Simulation summary

compound & symmetry & case & theory & remark & result \\
\hline
SbY$_{3}$O$_{6}$ & R3, #146 & - & PBE & - & hole eff. mass (directional harmonic avg.) 2.199 mₑ \\
quartz (SiO$_{2}$) & P3$_{1}$21, #152 & under biaxial strain of -1.5% in the (0001) plane, other dimensions fixed & r2SCAN+rVV10 & doubtful & hole eff. mass (directional harmonic avg.) 3.304 mₑ \\
monoclinic ZrO$_{2}$ & - & under biaxial strain of -2.25% in the (010) plane, other dimensions fixed & WC & - & hole eff. mass (directional harmonic avg.) 1.496 mₑ \\
In$_{2}$GaAlN$_{4}$ & P3m1, #156 & - & PBEsol & - & hole eff. mass (directional harmonic avg.) 0.272 mₑ \\
Pb2SbNbO6 & Amm2 & +2.4% biaxial strain in the (001) plane & PBE & doubtful & hole eff. mass (directional harmonic avg.) 1.095 mₑ \\
Pb2CdAs2 & Cmc21 & - & rev-vdW-DF2 & - & hole eff. mass (directional harmonic avg.) 0.248 mₑ \\
RbKCa$_{2}$F$_{6}$ & Fm-3m, #225 & uniaxially strained by +2% along [001] & WC & doubtful & hole eff. mass (directional harmonic avg.) 3.632 mₑ \\
Hf2S3O & P21 & - & PBE & - & hole eff. mass (directional harmonic avg.) 0.549 mₑ \\
Al$_{4}$AsSb$_{3}$ & R3m, #160 & under biaxial strain of +3% in the (0001) plane, other dimensions fixed & PBEsol & doubtful: the gap is so narrow that the bands may be inverted & hole eff. mass (directional harmonic avg.) 0.149 mₑ \\
vacancy-ordered double perovskite Cs$_{2}$TeCl$_{6}$ & - & uniaxially strained by -1.6% along [110] & PBE & doubtful & hole eff. mass (directional harmonic avg.) 2.562 mₑ \\
InAlPAs & Pmm2, #25 & +1.5% shear deformation between [100] and [001] & PBEsol & - & hole eff. mass (directional harmonic avg.) 0.181 mₑ; E$_{strained}$ − E$_{unstrained}$ 0.768 meV atom⁻¹; τ 0.690 GPa \\
Ge$_{5}$HfN$_{8}$ & I-4, #82 & - & GLLB-SC & - & hole eff. mass (directional harmonic avg.) 1.149 mₑ \\
Y$_{2}$ScInN$_{4}$ & Cm, #8 & - & r²SCAN & - & hole eff. mass (directional harmonic avg.) 0.620 mₑ \\
Sc2O2Se & I4/mmm & at 15 GPa & mBJ & - & hole eff. mass (directional harmonic avg.) 0.511 mₑ \\
HfZrGe2O8 & I-4 & +3% biaxial strain in the (100) plane & PBE & - & hole eff. mass (directional harmonic avg.) 1.315 mₑ; E$_{strained}$ − E$_{unstrained}$ 18.63 meV atom⁻¹; average in-plane stress (tensile positive) 9.116 GPa \\
HfTi$_{3}$N$_{4}$Cl$_{4}$ & Cmm2, #35 & - & r²SCAN & - & hole eff. mass (directional harmonic avg.) 0.396 mₑ \\
Y2Ga2AlInN6 & P1 & - & r²SCAN & - & hole eff. mass (directional harmonic avg.) 1.511 mₑ \\
HfTiO$_{4}$ & P2$_{1}$/m, #11 & at 3 gigapascals & PBE & doubtful & hole eff. mass (directional harmonic avg.) 1.569 mₑ \\
GeSi$_{5}$N$_{8}$ & R-3m, #166 & - & GFN1-xTB (tight binding) & doubtful & hole eff. mass (directional harmonic avg.) 3.046 mₑ \\
In$_{2}$GaSb$_{3}$Se$_{9}$ & - & isolated sheet & LDA & - & hole eff. mass (directional harmonic avg.) 0.385 mₑ \\
Ta3VO10 & Amm2 & - & PBEsol & doubtful & hole eff. mass (directional harmonic avg.) 7.023 mₑ \\
BaSrZr$_{2}$O$_{6}$ & Amm2, #38 & +1.12% shear deformation between [100] and [010] & PBEsol & doubtful & hole eff. mass (directional harmonic avg.) 1.273 mₑ \\
HfWO$_{5}$ & I4mm, #107 & - & PBE & doubtful & hole eff. mass (directional harmonic avg.) 1.541 mₑ \\
tetragonal PbTiO3 & P4mm & +1.5% uniaxial strain along [001] & PBE & doubtful: it relaxed to a cell whose proportions differ from the given one's by over 8% & hole eff. mass (directional harmonic avg.) 0.602 mₑ; E$_{strained}$ − E$_{unstrained}$ 0.275 meV atom⁻¹; axial stress under uniaxial loading (tensile positive) 0.414 GPa \\
Li$_{2}$TaSbO$_{6}$ & R-3, #148 & - & PBEsol & - & hole eff. mass (directional harmonic avg.) 2.074 mₑ; Voigt–Reuss–Hill shear modulus 104.5 GPa; aggregate Young's modulus Y (VRH) 256.2 GPa; elastic stiffness coefficient c$_{11}$ 279.7 GPa; elastic stiffness coefficient c$_{12}$ 60.27 GPa \\
PbFCl-type SrFBr & - & - & LDA & doubtful & hole eff. mass (directional harmonic avg.) 1.019 mₑ \\
In$_{3}$GaTe$_{2}$S$_{2}$ & P3m1, #156 & biaxial ε$_{∥}$ = +1.5%, (0001) plane & r2SCAN+D3(BJ) & - & hole eff. mass (directional harmonic avg.) 0.295 mₑ; E$_{strained}$ − E$_{unstrained}$ 3.433 meV atom⁻¹; average in-plane stress (tensile positive) 1.235 GPa \\
SnSe & - & isolated sheet, -1% in-plane biaxial strain & revPBE & - & hole eff. mass (directional harmonic avg.) 0.181 mₑ; E$_{strained}$ − E$_{unstrained}$ 1.293 meV atom⁻¹; average in-plane stress (tensile positive) -0.438 N/m \\
MgZn$_{4}$O$_{5}$ & I-4m2, #119 & under biaxial strain of -4.5% in the (100) plane, other dimensions fixed & LDA & - & hole eff. mass (directional harmonic avg.) 0.643 mₑ \\
Rb$_{2}$HgF$_{4}$ & I4/mmm, #139 & at 2 gigapascals & AM05 & - & hole eff. mass (directional harmonic avg.) 0.809 mₑ \\
In$_{2}$PAs & P-4m2, #115 & at 4 gigapascals & PBE & doubtful: the gap is so narrow that the bands may be inverted & hole eff. mass (directional harmonic avg.) 0.055 mₑ \\
SnPbO$_{3}$ & Amm2, #38 & biaxial ε$_{∥}$ = -3.6%, (001) plane & LDA & - & hole eff. mass (directional harmonic avg.) 0.662 mₑ; average in-plane stress (tensile positive) -12.35 GPa \\